1. decomposition of surface-bound CH2CHC(O)CHCHC to surface-bound CH2CHC(O)CHCC and hydrogen adatom on Rh(211): harmonic transition-state theory on RPBE//rev-vdW-DF2 log10 k_fwd (s⁻¹) at 200 °C 7.4, log10 k_fwd (s⁻¹) at 300 °C 8.4, log10 k_fwd (s⁻¹) at 400 °C 9.2, log10(k_rev/s⁻¹) at 300 °C, per site at unit coverages 7.8
2. clean molybdenum (110) surface, (diisopropylamino)silane adsorbed on a full inhibitor layer of (dimethylamino)trimethylsilane (bound by SiMe3(NMe2) → SiC5H14N* + ½ H2; 2.0 per nm²), surface cell area 1.54 nm², p = 10 Pa: transition-state theory on rev-vdW-DF2//r2SCAN+rVV10 (remark: not checked against measurements; its electronic state is in doubt; with estimated vibrations) log10 θ_eq of the intact molecule at 250 °C, neglecting reactions -11.1
3. Ta at the Σ13 (31-40)[0001] symmetric tilt grain boundary in hcp Ru, substituting for Ru 2.2 Å from the boundary plane, one solute atom per 0.83 nm²: r²SCAN (remark: this method missed its lab check) ΔE_seg (bulk Ru substitutional reference, negative = exothermic segregation) -0.44 eV
4. gaseous TaHCl2, name: dichlorohydridotantalum: r2SCAN-D4//ωB97X-D3(BJ) (remark: not checked against measurements) VIE 8.04 eV, adiabatic ionization energy (AIE) 7.76 eV, vertical electron affinity 0.94 eV